crystal & case & functional & remark & interatomic distance between bonded C and O atoms [angstrom] & shortest C–C bond length [angstrom] & longest C–C bond [angstrom] & vertical offset Δz from the highest non-H atom of the pre-adsorption surface [angstrom] \\
\hline
hydroxyl-covered monoclinic HfO$_2$(-111) with OH densities of 2.3 nm⁻² (terminal) and 2.3 nm⁻² (bridging) & C atom (bonded to O and 2 C) of intact adsorbed hexafluoroacetylacetone (enol), adsorption density 0.76 nm⁻² & r2SCAN+rVV10 & at best metastable, as a reacted form is lower; a bond of the surface opens & 1.30 & 1.35 & 1.52 & 0.9 \\